Calculated properties

Task: estimate the r²SCAN result for the (310) surface of NaLi4Mg4Zn5BeAl5Te20 (I-4) (remark: may be polar).
Answer: surface energy per unit area 0.41 J m-2

Q: What does r²SCAN give for a (1 1 0)-oriented surface of IrPd11Au4Sn12Sb4 (Cm)?
A: The surface energy per unit area is 0.86 J m-2.